Relaxed structures from a DFT study of NiCp2 adsorbed on bare monoclinic HfO2(-111)

They can include metastable forms and reference structures, such as a clean host or a free molecule. Learned potentials proposed many of the starting structures, and made any amorphous part.

A slab (C10H10Hf36NiO72, net moment 2 μB), relaxed in r2SCAN+rVV10 with the first 36 atoms held:
129
Lattice="11.8704 0 0 -4.9449 11.0328 0 0 0 30" pbc="T T F"
O 7.925 3.174 5
O 2.319 6.852 5
O -3.286 10.529 5
O 10.59 0.415 5.448
O 4.985 4.093 5.448
O -0.62 7.771 5.448
O 4.385 0.5 5.553
O -1.22 4.177 5.553
O 5.045 7.855 5.553
O 8.164 0.628 5.949
Hf 9.442 2.306 5.904
O 2.559 4.306 5.949
Hf 3.837 5.984 5.904
O -3.046 7.983 5.949
Hf -1.768 9.662 5.904
O 1.771 1.988 6.135
O 8.036 5.665 6.135
O 2.431 9.343 6.135
Hf 3.791 2.556 6.16
Hf -1.815 6.234 6.16
Hf 4.451 9.911 6.16
Hf 6.25 0.095 6.445
Hf 0.579 0.316 6.425
Hf 0.645 3.773 6.445
Hf 6.844 3.994 6.425
Hf 6.91 7.45 6.445
Hf 1.239 7.671 6.425
O 5.826 2.099 6.943
O 0.221 5.776 6.943
O 6.486 9.454 6.943
O -0.571 2.208 7.154
O 5.695 5.886 7.154
O 0.089 9.564 7.154
O 8.513 3.061 7.492
O 2.908 6.738 7.492
O -2.697 10.416 7.492
O 3.737 2.889 8.13
O -1.87 6.575 8.131
O 4.397 10.247 8.127
O 6.633 0.183 8.496
O 1.032 3.858 8.495
O 7.299 7.537 8.499
O 0.226 0.261 8.735
O 6.492 3.94 8.731
O 0.884 7.62 8.734
Hf 5.486 2.021 9.032
Hf -0.12 5.702 9.027
Hf 6.152 9.377 9.034
O 4.211 0.43 9.204
O -1.391 4.107 9.188
O 4.879 7.782 9.2
Hf -0.288 2.239 9.272
Hf 5.98 5.915 9.274
Hf 0.372 9.598 9.283
Hf 8.54 3.542 9.501
Hf 2.934 7.218 9.497
Hf -2.674 10.884 9.507
O 9.644 1.671 9.582
O 4.037 5.347 9.569
O -1.566 9.025 9.585
Hf 8.368 0.078 9.734
Hf 2.768 3.758 9.735
Hf -2.845 7.436 9.752
O 1.763 1.834 10.041
O 8.028 5.516 10.045
O 2.422 9.193 10.04
O 7.221 1.922 10.279
O 1.616 5.6 10.274
O -3.986 9.275 10.293
O 4.523 2.889 10.64
O -1.095 6.551 10.636
O 5.158 10.233 10.624
O -0.25 2.74 11.277
O 5.996 6.363 11.288
O 0.418 10.097 11.289
O 8.83 3.573 11.623
O 3.229 7.247 11.615
O -2.394 10.938 11.647
O 8.037 0.005 11.828
O 2.43 3.683 11.819
O -3.2 7.349 11.842
Hf 1.421 1.78 12.318
Hf 7.611 2.007 12.33
Hf 2.011 5.679 12.325
Hf 2.071 9.141 12.348
Hf 7.681 5.465 12.361
Hf -3.584 9.361 12.373
O 0.189 0.121 12.562
Hf 4.472 3.23 12.608
Hf -1.128 6.89 12.596
O 0.895 7.46 12.634
Hf 5.118 10.576 12.586
O 6.493 3.794 12.66
O 6.334 8.826 12.776
O 5.704 1.478 12.854
Hf -1.181 3.465 12.872
O 0.109 5.136 12.854
Hf 5.072 7.153 12.857
Hf -0.529 10.821 12.895
O -1.624 8.905 13.058
O 9.471 1.604 13.232
O 3.866 5.277 13.234
O 3.274 1.716 13.317
O -2.331 5.356 13.344
O 3.927 9.038 13.337
O 0.329 2.563 13.777
O 6.597 6.305 13.788
O 1.007 9.956 13.79
H 1.177 0.474 14.982
H 7.147 8.961 15.122
C -3.2 10.616 15.218
C -3.708 9.282 15.303
C -1.837 10.585 15.638
H 3.749 0.416 15.749
C -2.661 8.443 15.791
H -2.744 7.378 15.949
C -1.513 9.244 15.997
H -0.543 8.904 16.324
Ni -3.098 9.926 17.292
H 0.371 1.174 18.232
H 6.078 9.811 18.31
C 0.807 0.253 18.586
C 7.089 10.018 18.626
C 2.136 0.084 19.062
H 2.885 0.857 19.136
C -3.851 9.068 19.126
H 7.839 8.012 19.254
C -2.632 9.746 19.396
H -1.725 9.296 19.767

A slab (C10H10Hf36NiO72, net moment 2 μB), relaxed in r2SCAN+rVV10 with the first 36 atoms held:
129
Lattice="11.8704 0 0 -4.9449 11.0328 0 0 0 30" pbc="T T F"
O 7.925 3.174 5
O 2.319 6.852 5
O -3.286 10.529 5
O 10.59 0.415 5.448
O 4.985 4.093 5.448
O -0.62 7.771 5.448
O 4.385 0.5 5.553
O -1.22 4.177 5.553
O 5.045 7.855 5.553
O 8.164 0.628 5.949
Hf 9.442 2.306 5.904
O 2.559 4.306 5.949
Hf 3.837 5.984 5.904
O -3.046 7.983 5.949
Hf -1.768 9.662 5.904
O 1.771 1.988 6.135
O 8.036 5.665 6.135
O 2.431 9.343 6.135
Hf 3.791 2.556 6.16
Hf -1.815 6.234 6.16
Hf 4.451 9.911 6.16
Hf 6.25 0.095 6.445
Hf 0.579 0.316 6.425
Hf 0.645 3.773 6.445
Hf 6.844 3.994 6.425
Hf 6.91 7.45 6.445
Hf 1.239 7.671 6.425
O 5.826 2.099 6.943
O 0.221 5.776 6.943
O 6.486 9.454 6.943
O -0.571 2.208 7.154
O 5.695 5.886 7.154
O 0.089 9.564 7.154
O 8.513 3.061 7.492
O 2.908 6.738 7.492
O -2.697 10.416 7.492
O 3.739 2.894 8.131
O -1.867 6.582 8.131
O 4.398 10.257 8.127
O 6.636 0.183 8.495
O 1.034 3.86 8.495
O 7.298 7.535 8.497
O 0.225 0.263 8.736
O 6.494 3.942 8.734
O 0.886 7.618 8.733
Hf 5.487 2.021 9.033
Hf -0.122 5.703 9.03
Hf 6.148 9.381 9.041
O 4.212 0.431 9.197
O -1.397 4.111 9.169
O 4.875 7.782 9.189
Hf -0.288 2.242 9.271
Hf 5.981 5.918 9.271
Hf 0.376 9.597 9.271
Hf 8.541 3.545 9.497
Hf 2.936 7.218 9.497
Hf -2.675 10.884 9.506
O 9.649 1.676 9.597
O 4.038 5.347 9.573
O -1.558 9.025 9.584
Hf 8.375 0.077 9.741
Hf 2.769 3.76 9.736
Hf -2.842 7.442 9.749
O 1.765 1.835 10.042
O 8.031 5.522 10.047
O 2.423 9.194 10.041
O 7.223 1.922 10.279
O 1.614 5.597 10.278
O -3.981 9.273 10.278
O 4.519 2.883 10.646
O -1.095 6.551 10.648
O 5.138 10.215 10.629
O -0.232 2.809 11.259
O 6.004 6.385 11.279
O 0.422 10.1 11.274
O 8.83 3.583 11.62
O 3.229 7.244 11.613
O -2.365 10.921 11.636
O 8.043 0.013 11.842
O 2.436 3.685 11.827
O -3.179 7.378 11.844
Hf 1.417 1.791 12.301
Hf 7.615 2.017 12.328
Hf 7.679 5.472 12.344
Hf 2.009 5.684 12.328
Hf 2.082 9.142 12.339
O 0.178 0.154 12.385
Hf -3.604 9.377 12.369
Hf 4.467 3.227 12.614
O 6.488 3.8 12.642
Hf -1.132 6.914 12.612
O 0.886 7.475 12.609
Hf 5.125 10.582 12.612
O 6.337 8.837 12.75
O 5.703 1.486 12.851
Hf -1.182 3.489 12.856
O 0.109 5.163 12.89
Hf 5.076 7.163 12.855
Hf -0.511 10.831 12.86
O 9.472 1.629 13.234
O 3.866 5.282 13.233
O -1.684 8.944 13.21
O 3.265 1.689 13.328
O -2.333 5.374 13.33
O 3.92 9.025 13.326
O 0.314 2.556 13.758
O 6.594 6.292 13.772
O 1.003 9.957 13.774
H -3.09 10.93 14.93
H 11.251 0.844 15.145
C -3.965 10.325 15.138
C 6.581 10.842 15.303
H -3.132 8.278 15.504
C -3.982 8.944 15.5
C 5.759 9.776 15.764
C 6.564 8.608 15.882
H 4.704 9.84 15.985
H 6.234 7.625 16.179
Ni 7.304 10.12 17.23
H 0.886 1.726 18.257
H -2.029 10.993 18.28
C 0.829 0.698 18.579
C -3.044 10.797 18.588
C 11.531 0.027 19.033
C -3.55 9.55 19.049
H 10.546 0.458 19.119
H -2.987 8.636 19.151
C 6.937 9.713 19.325
H 6.264 8.944 19.671

A slab (C10H10Hf36NiO72, net moment 2 μB), relaxed in r2SCAN+rVV10 with the first 36 atoms held:
129
Lattice="11.8704 0 0 -4.9449 11.0328 0 0 0 30" pbc="T T F"
O 7.925 3.174 5
O 2.319 6.852 5
O -3.286 10.529 5
O 10.59 0.415 5.448
O 4.985 4.093 5.448
O -0.62 7.771 5.448
O 4.385 0.5 5.553
O -1.22 4.177 5.553
O 5.045 7.855 5.553
O 8.164 0.628 5.949
Hf 9.442 2.306 5.904
O 2.559 4.306 5.949
Hf 3.837 5.984 5.904
O -3.046 7.983 5.949
Hf -1.768 9.662 5.904
O 1.771 1.988 6.135
O 8.036 5.665 6.135
O 2.431 9.343 6.135
Hf 3.791 2.556 6.16
Hf -1.815 6.234 6.16
Hf 4.451 9.911 6.16
Hf 6.25 0.095 6.445
Hf 0.579 0.316 6.425
Hf 0.645 3.773 6.445
Hf 6.844 3.994 6.425
Hf 6.91 7.45 6.445
Hf 1.239 7.671 6.425
O 5.826 2.099 6.943
O 0.221 5.776 6.943
O 6.486 9.454 6.943
O -0.571 2.208 7.154
O 5.695 5.886 7.154
O 0.089 9.564 7.154
O 8.513 3.061 7.492
O 2.908 6.738 7.492
O -2.697 10.416 7.492
O 3.733 2.893 8.136
O -1.87 6.563 8.132
O 4.399 10.25 8.129
O 6.631 0.183 8.497
O 1.036 3.857 8.499
O 7.297 7.533 8.495
O 0.228 0.263 8.736
O 6.49 3.943 8.73
O 0.883 7.614 8.734
Hf 5.476 2.031 9.045
Hf -0.116 5.697 9.032
Hf 6.147 9.377 9.031
O 4.213 0.429 9.212
O -1.388 4.107 9.197
O 4.874 7.787 9.194
Hf -0.283 2.241 9.273
Hf 5.976 5.916 9.273
Hf 0.372 9.594 9.272
Hf 8.541 3.54 9.495
Hf 2.932 7.22 9.495
Hf -2.673 10.888 9.502
O 9.648 1.67 9.577
O 4.035 5.355 9.578
O -1.573 9.02 9.564
Hf 8.371 0.077 9.733
Hf -2.839 7.428 9.741
Hf 2.78 3.751 9.764
O 8.023 5.513 10.047
O 2.42 9.2 10.029
O 1.761 1.837 10.057
O 7.23 1.923 10.263
O 1.616 5.592 10.282
O -3.996 9.264 10.278
O -1.088 6.561 10.648
O 5.175 10.235 10.644
O 4.517 2.899 10.659
O -0.264 2.721 11.285
O 6.004 6.401 11.283
O 0.383 10.028 11.287
O 8.828 3.571 11.617
O 3.203 7.27 11.61
O -2.397 10.9 11.611
O -3.182 7.352 11.834
O 3.085 11.031 11.823
O 2.435 3.682 11.866
Hf 1.404 1.776 12.342
Hf 7.603 2.005 12.309
Hf 7.666 5.456 12.346
Hf 1.995 5.697 12.326
Hf 2.062 9.142 12.348
Hf -3.608 9.351 12.331
O 0.211 0.111 12.638
O 6.487 3.78 12.632
Hf -1.149 6.896 12.619
Hf 5.118 10.576 12.612
O 5.685 1.449 12.741
Hf 4.455 3.207 12.685
O 0.872 7.469 12.665
O 0.082 5.15 12.844
O 6.352 8.829 12.848
Hf -1.192 3.47 12.871
Hf 5.059 7.153 12.861
Hf -0.538 10.821 12.866
O 9.461 1.599 13.231
O 3.845 5.343 13.224
O -1.75 8.947 13.241
O 3.258 1.633 13.293
O -2.349 5.36 13.336
O 3.923 9.042 13.332
O 0.326 2.598 13.78
O 6.567 6.259 13.783
O 0.993 9.972 13.782
H 5.5 4.366 15.03
C 4.955 3.486 15.357
H 6.552 1.919 15.548
C 5.523 2.216 15.689
H 2.872 4.26 15.66
C 3.578 3.45 15.759
C 4.509 1.409 16.258
C 3.308 2.176 16.305
H 4.63 0.391 16.597
H 2.348 1.835 16.66
Ni 4.809 3.146 17.516
H 5.861 5.754 18.121
H 7.474 3.639 18.504
C 5.586 4.828 18.604
C 6.439 3.709 18.804
C 4.303 4.501 19.12
H 3.432 5.137 19.102
C 5.682 2.688 19.44
C 4.362 3.177 19.634
H 6.041 1.707 19.709
H 3.543 2.633 20.078

A slab (C10H10Hf36NiO72, net moment 2 μB), relaxed in r2SCAN+rVV10 with the first 36 atoms held:
129
Lattice="11.8704 0 0 -4.9449 11.0328 0 0 0 30" pbc="T T F"
O 7.925 3.174 5
O 2.319 6.852 5
O -3.286 10.529 5
O 10.59 0.415 5.448
O 4.985 4.093 5.448
O -0.62 7.771 5.448
O 4.385 0.5 5.553
O -1.22 4.177 5.553
O 5.045 7.855 5.553
O 8.164 0.628 5.949
Hf 9.442 2.306 5.904
O 2.559 4.306 5.949
Hf 3.837 5.984 5.904
O -3.046 7.983 5.949
Hf -1.768 9.662 5.904
O 1.771 1.988 6.135
O 8.036 5.665 6.135
O 2.431 9.343 6.135
Hf 3.791 2.556 6.16
Hf -1.815 6.234 6.16
Hf 4.451 9.911 6.16
Hf 6.25 0.095 6.445
Hf 0.579 0.316 6.425
Hf 0.645 3.773 6.445
Hf 6.844 3.994 6.425
Hf 6.91 7.45 6.445
Hf 1.239 7.671 6.425
O 5.826 2.099 6.943
O 0.221 5.776 6.943
O 6.486 9.454 6.943
O -0.571 2.208 7.154
O 5.695 5.886 7.154
O 0.089 9.564 7.154
O 8.513 3.061 7.492
O 2.908 6.738 7.492
O -2.697 10.416 7.492
O 3.739 2.893 8.131
O -1.867 6.582 8.131
O 4.398 10.257 8.127
O 6.636 0.183 8.495
O 1.034 3.86 8.495
O 7.298 7.535 8.498
O 0.226 0.264 8.735
O 6.494 3.942 8.734
O 0.886 7.619 8.733
Hf 5.487 2.021 9.033
Hf -0.122 5.703 9.031
Hf 6.149 9.381 9.041
O 4.212 0.431 9.198
O -1.397 4.112 9.17
O 4.876 7.782 9.19
Hf -0.287 2.242 9.271
Hf 5.981 5.918 9.271
Hf 0.376 9.597 9.27
Hf 8.541 3.545 9.497
Hf 2.936 7.217 9.497
Hf -2.675 10.883 9.506
O 9.649 1.677 9.596
O 4.038 5.347 9.572
O -1.558 9.025 9.584
Hf 8.376 0.077 9.741
Hf 2.769 3.76 9.736
Hf -2.842 7.442 9.749
O 1.766 1.835 10.043
O 8.032 5.522 10.047
O 2.423 9.194 10.041
O 7.223 1.923 10.28
O 1.614 5.597 10.278
O -3.981 9.273 10.279
O 4.519 2.884 10.646
O -1.095 6.552 10.648
O 5.14 10.217 10.629
O -0.233 2.807 11.259
O 6.003 6.383 11.279
O 0.421 10.1 11.274
O 8.831 3.583 11.62
O 3.229 7.243 11.612
O -2.365 10.921 11.636
O 8.043 0.013 11.842
O 2.437 3.686 11.827
O -3.179 7.378 11.844
Hf 1.418 1.791 12.302
Hf 7.616 2.017 12.329
Hf 7.679 5.471 12.344
Hf 2.009 5.684 12.328
Hf 2.082 9.141 12.339
O 0.18 0.153 12.394
Hf -3.603 9.376 12.37
Hf 4.468 3.227 12.614
O 6.489 3.8 12.643
Hf -1.132 6.914 12.612
O 0.886 7.475 12.609
Hf 5.125 10.582 12.612
O 6.336 8.837 12.746
O 5.704 1.485 12.85
Hf -1.182 3.49 12.856
O 0.108 5.163 12.888
Hf 5.076 7.163 12.856
Hf -0.511 10.831 12.859
O 9.473 1.628 13.235
O 3.866 5.282 13.233
O -1.684 8.943 13.211
O 3.267 1.688 13.328
O -2.333 5.374 13.331
O 3.92 9.025 13.325
O 0.317 2.561 13.758
O 6.595 6.293 13.773
O 1.003 9.957 13.774
H -3.02 10.792 14.961
H 11.391 0.887 15.123
C -3.941 10.255 15.151
C 6.645 10.87 15.296
H -3.27 8.15 15.527
C 7.805 8.88 15.515
C 5.739 9.868 15.74
C 6.455 8.644 15.875
H 4.689 10.01 15.949
H 6.051 7.69 16.174
Ni 7.283 10.103 17.233
H 1.389 1.575 18.204
H -1.975 10.439 18.403
C 1.088 0.599 18.555
C -3.023 10.485 18.657
C 11.649 0.225 18.959
H 10.781 0.867 18.972
C -3.817 9.404 19.127
H -3.478 8.392 19.29
C 6.728 9.881 19.312
H 5.884 9.295 19.642
